When the reaction Co(acac)2* → Co(CH3C(O)CHC(CH2)O)(acac)* + H* on Co/Si-terminated CoSi(100) precovered with 6.4 Cl per nm² (1.56 nm² cell, acac: acetylacetonate) is calculated with optB88-vdW//rev-vdW-DF2 (remark: the same calculation in rev-vdW-DF2 missed its lab check on clean surfaces' barriers; any barrier to entering the layer is left out), the transition-state energy referenced to the vapour-phase reactant is 0.03 eV.

When the reaction TiCpCl3* → TiCl3* + (Cp)* on Al-terminated γ-TiAl(110) precovered with 5.8 C2H5 per nm² (1.37 nm² of surface per periodic cell) is calculated with RPBE//rev-vdW-DF2 (remark: the surface itself rearranges; the layer rearranges into a higher form than its reference, and a lower one may exist; may include a further rebuilding of the surface; only an estimate, as no saddle converged), the transition-state energy referenced to the vapour-phase reactant is 5.82 eV.

When the reaction SiH3N(C(CH3)(NCH3))(CH3)* → SiH2N(C(CH3)(NCH3))(CH3)* + H* on Co/Si-terminated CoSi2(110) is calculated with RPBE//rev-vdW-DF2 (remark: it probably has a faster way to split), the transition-state energy referenced to the vapour-phase reactant is 0.81 eV.

We ran RPBE//rev-vdW-DF2 on the reaction Al(N(CH3)2)3* → Al(N(CH3)2)2* + N(CH3)2* on Al-terminated RuAl(100) precovered with 1.9 acac per nm² (1.61 nm² cell, acac: acetylacetonate) (remark: the barrier may be far too high, as the path may not begin at the reactant's lowest pose; the layer rearranges into a higher form than its reference, and a lower one may exist) and found that its transition-state energy referenced to the vapour-phase reactant is 1.01 eV and its difference in gas-referenced transition-state energy between the covered and clean surfaces (covered − clean) is 1.52 eV.

We ran rev-vdW-DF2 on the surface reaction SiCl4(ad) → SiCl3(ad) + Cl(ad) on the Si termination of tetragonal MoSi2(112) in the presence of preadsorbed Si (16.9 atoms per nm²) (1.24 nm² of surface per periodic cell) (remark: this method missed its lab check on clean surfaces' barriers; the layer has a lower arrangement that the search missed; the surface itself rearranges; counts from the reactant's rearranged layer; DFT didn't follow the whole path) and found that its transition-state energy referenced to the vapour-phase reactant is -0.07 eV and its difference in gas-referenced transition-state energy between the covered and clean surfaces (covered − clean) is -0.48 eV.

We ran rev-vdW-DF2 on the reaction Ir(acac)3* → Ir(acac)2* + acac* on Ir(111) precovered with 3.7 CO per nm² (1.61 nm² cell, acac: acetylacetonate) (remark: this method missed its lab check on clean surfaces' barriers; any barrier to entering the layer is left out; DFT didn't follow the whole path) and found that its transition-state energy referenced to the vapour-phase reactant is -0.34 eV.

When the reaction TiCpCl3* → TiCpCl2* + Cl* on Si-terminated C54-TiSi2(111) precovered with 5.1 I per nm² (1.36 nm² cell) is calculated with r2SCAN+rVV10//rev-vdW-DF2 (remark: the same calculation in rev-vdW-DF2 missed its lab check on clean surfaces' barriers; any barrier to entering the layer is left out), the transition-state energy referenced to the vapour-phase reactant is -0.06 eV.

We ran RPBE//rev-vdW-DF2 on the elementary step Ru(acac)2(CO)2* → Ru(acac)2(CO)* + CO* on Ru(0001) with 7.5 O nm⁻² preadsorbed (1.59 nm² cell, acac: acetylacetonate) (remark: any barrier to entering the layer is left out) and found that its transition-state energy referenced to the vapour-phase reactant is 2.16 eV.

We ran r2SCAN+rVV10//rev-vdW-DF2 on H transfer from adsorbed CH3CH2OH to the surface, leaving adsorbed CH2CH2OH, on Rh(111) already bearing 1.9 MeCp ligands per square nanometer (1.57 nm² of surface per periodic cell) (remark: the same calculation in rev-vdW-DF2 missed its lab check on clean surfaces' barriers; any barrier to entering the layer is left out; the slab's lower magnetic state isn't used) and found that its transition-state energy referenced to the vapour-phase reactant is -0.11 eV.

We ran r2SCAN+rVV10//rev-vdW-DF2 on the reaction SiH3N(CH3)2* → SiH2N(CH3)2* + H* on Si-terminated NiSi2(111) precovered with 1.7 PF3 per nm² (1.15 nm² cell) (remark: the same calculation in rev-vdW-DF2 missed its lab check on clean surfaces' barriers; the barrier may be too high, as the path starts above the reactants' lowest state; the saddle has no imaginary mode on a rigid slab; any barrier to entering the layer is left out) and found that its transition-state energy referenced to the vapour-phase reactant is -0.87 eV.

When the reaction H2* → 2 H* on Si-terminated TaSi2(10-12) precovered with 15.7 H per nm² (1.53 nm² of surface per periodic cell) is calculated with RPBE//rev-vdW-DF2 (remark: the layer has a lower arrangement that the search missed; the surface itself rearranges; counts from the reactant's rearranged layer; the search may have missed a lower arrangement of the layer; DFT didn't follow the whole path), the transition-state energy referenced to the vapour-phase reactant is 1.19 eV.

When the reaction Sc(MeCp)3* → Sc(cyclo[C(CH2)CHCHCHCH])(MeCp)2* + H* on Sc/Si-terminated ScSi(010) (axes c < a < b) is calculated with optB88-vdW//rev-vdW-DF2 (remark: the same calculation in rev-vdW-DF2 missed its lab check), the transition-state energy referenced to the vapour-phase reactant is -1.17 eV.

When the reaction CH3OH* → CH3* + OH* on Mo(321) precovered with 1.2 PhEt per nm² (1.67 nm² cell, PhEt: ethylbenzene) is calculated with r2SCAN+rVV10//rev-vdW-DF2 (remark: the same calculation in rev-vdW-DF2 missed its lab check on clean surfaces' barriers; any barrier to entering the layer is left out), the transition-state energy referenced to the vapour-phase reactant is -0.22 eV.

We ran r2SCAN+rVV10//rev-vdW-DF2 on SiHCl3(ads) → SiHCl2(ads) + Cl(ads) on Si-terminated NbSi2(10-12), CH3-precovered at 7.8 nm⁻² (1.53 nm² of surface per periodic cell) (remark: the same calculation in rev-vdW-DF2 missed its lab check on clean surfaces' barriers; the barrier may be too high, as the path starts above the reactants' lowest state; the surface itself rearranges; the layer rearranges into a higher form than its reference, and a lower one may exist; may include a further rebuilding of the surface; the barrier may be too low, as DFT didn't follow the whole path) and found that its transition-state energy referenced to the vapour-phase reactant is 2.40 eV.

We ran r2SCAN+rVV10//rev-vdW-DF2 on the surface reaction Si3H8* → SiH3SiHSiH3* + H* on the (110) face of CsCl-type RuSi with mixed Ru–Si termination and 3.1 preadsorbed PF3 per nm² (0.97 nm² of surface per periodic cell) (remark: the same calculation in rev-vdW-DF2 missed its lab check on clean surfaces' barriers) and found that its transition-state energy referenced to the vapour-phase reactant is -1.93 eV and its difference in gas-referenced transition-state energy between the covered and clean surfaces (covered − clean) is 1.62 eV.

We ran r2SCAN+rVV10//rev-vdW-DF2 on the reaction Ni(dmap)2* → Ni(dmap)* + dmap* on Al/Ni-terminated NiAl(110) precovered with 1.2 dmap per nm² (1.64 nm² cell, dmap: 1-dimethylamino-2-propoxide) (remark: the same calculation in rev-vdW-DF2 missed its lab check on clean surfaces' barriers; the layer has a lower arrangement that the search missed; the search may have missed a lower arrangement of the layer; any barrier to entering the layer is left out; DFT didn't follow the whole path) and found that its transition-state energy referenced to the vapour-phase reactant is -1.84 eV.

We ran rev-vdW-DF2 on the reaction WOCl4* → WOCl3* + Cl* on Si-terminated tetragonal WSi2(112) precovered with 18.5 W per nm² (1.24 nm² cell) (remark: this method missed its lab check on clean surfaces' barriers; the layer is metastable; further bonds break past the saddle) and found that its transition-state energy referenced to the vapour-phase reactant is -7.20 eV.

When MoCl4(ads) → MoCl3(ads) + Cl(ads) on Si-terminated Mo3Si(110), CH3-precovered at 7.4 nm⁻² (1.35 nm² of surface per periodic cell) is calculated with RPBE//rev-vdW-DF2 (remark: the layer has a lower arrangement that the search missed; the layer rearranges into a higher form than its reference, and a lower one may exist), the transition-state energy referenced to the vapour-phase reactant is 4.05 eV.

We ran r2SCAN+rVV10//rev-vdW-DF2 on MoOCl3_ads → MoCl3_ads + O_ads on silicon-terminated Mo5Si3(110) (remark: the same calculation in rev-vdW-DF2 missed its lab check; the barrier may be far too high, as the path may not begin at the reactant's lowest pose) and found that its transition-state energy referenced to the vapour-phase reactant is -2.91 eV.

We ran RPBE//rev-vdW-DF2 on SiH2Cl2(ads) → SiHCl2(ads) + H(ads) on Si-terminated RhSi(011), MnP structure with axes b < a < c, at an Cl precoverage of 8.8 nm⁻² (1.58 nm² of surface per periodic cell) and found that its transition-state energy referenced to the vapour-phase reactant is 2.19 eV.

When the reaction HCl* → Cl* + H* on Ni-terminated δ-Ni2Si(100) (axes b < a < c) precovered with 3.8 SiCl per nm² (1.05 nm² of surface per periodic cell) is calculated with optB88-vdW//rev-vdW-DF2 (remark: the same calculation in rev-vdW-DF2 missed its lab check on clean surfaces' barriers; any barrier to entering the layer is left out), the transition-state energy referenced to the vapour-phase reactant is -0.60 eV.

When the reaction Ni(iPr-dad)2* → Ni(CH3CH(CH3)NCHCHNC(CH3)CH3)(iPr-dad)* + H* on Ni/Si-terminated NiSi(111) precovered with 3.9 Cl per nm² (1.54 nm² cell, iPr-dad: 1,4-diisopropyl-1,4-diazabutadiene) is calculated with r2SCAN+rVV10//rev-vdW-DF2 (remark: the same calculation in rev-vdW-DF2 missed its lab check on clean surfaces' barriers; the layer rearranges into a higher form than its reference, and a lower one may exist; the search may have missed a lower arrangement of the layer; any barrier to entering the layer is left out), the transition-state energy referenced to the vapour-phase reactant is -1.22 eV.

When the reaction SiHCl3* → SiCl3* + H* on Si-terminated PtSi(011) (axes b < a < c) precovered with 3.8 PF3 per nm² (1.58 nm² of surface per periodic cell) is calculated with RPBE//rev-vdW-DF2 (remark: the layer has a lower arrangement that the search missed), the transition-state energy referenced to the vapour-phase reactant is 1.31 eV and the difference in gas-referenced transition-state energy between the covered and clean surfaces (covered − clean) is 0.74 eV.

When the reaction Al(CH3)2(Cp)* → Al(CH3)(Cp)* + CH3* on Al-terminated Ni2Al3(10-11) is calculated with RPBE//rev-vdW-DF2, the transition-state energy referenced to the vapour-phase reactant is -0.21 eV.

When the reaction Sc(Me-amd)Cp2* → Sc(Me-amd)(Cp)* + (Cp)* on Al/Sc-terminated Al3Sc(111) precovered with 6.9 CH3 per nm² (2.03 nm² cell, Me-amd: N,N'-dimethylacetamidinate) is calculated with RPBE//rev-vdW-DF2 (remark: only an estimate, as no saddle converged), the transition-state energy referenced to the vapour-phase reactant is 3.54 eV.

When the reaction Al(CH3CH(CH2)CH3)3* → Al(CH3CH(CH2)CH3)2* + CH3CH(CH2)CH3* on Al-terminated θ-CuAl2(001) precovered with 1.6 acac per nm² (1.83 nm² cell, acac: acetylacetonate) is calculated with r2SCAN+rVV10//rev-vdW-DF2 (remark: the same calculation in rev-vdW-DF2 missed its lab check on clean surfaces' barriers; any barrier to entering the layer is left out; only an estimate, as no saddle converged), the transition-state energy referenced to the vapour-phase reactant is -0.70 eV.